DFT results

We ran r²SCAN+rVV10 on rescaled PBEsol geometries on the step along [010] on the (100) surface of W [Im-3m] (unreconstructed, one layer high, from the vicinal (901) surface with terraces 14.2 Å wide) (remark: rough, as it depends on the slab's thickness; such dipoles came out smaller than the few measured ones) and found that its step dipole moment per repeat unit (positive when it reduces the work function) is 0.042 D.

When the [1-210]-oriented step edge, as found on vicinal surfaces inclined toward (10-10), on the (10-11) face of Co [#194] (monolayer-high step on the unreconstructed (40-43) vicinal surface, 17.0 Å wide terraces with closely spaced top two planes, PBEsol minimum-energy edge termination with 8-fold coordinated Co as its least coordinated atom) is calculated with LDA on rescaled PBEsol geometries (remark: such dipoles came out smaller than the few measured ones), the step dipole moment per repeat unit (positive when it reduces the work function) is 0.034 D.

When the step edge parallel to [1-10] between (110) terraces of Rh [#225] (no reconstruction, monolayer-high, from the (3 3 -1) vicinal surface with 5.7 Å wide terraces) is calculated with r²SCAN+rVV10 on rescaled PBEsol geometries (remark: run without spin, though a magnetic state lies lower; such dipoles came out smaller than the few measured ones), the step dipole moment per repeat unit (positive when it reduces the work function) is -0.069 D.

We ran LDA on rescaled PBEsol geometries on the open step along [11-2] on the Ti-terminated (111) surface of titanium nitride (TiN) [#225] (monolayer-high unreconstructed step from the (7 11 9) vicinal surface, terrace width 13.4 Å, second most stable edge termination in PBEsol for μ midway between the elemental limits, lowest-coordinated edge atom Ti (CN 2), stoichiometric) (remark: such dipoles came out smaller than the few measured ones) and found that its step dipole moment per repeat unit (positive when it reduces the work function) is 0.985 D.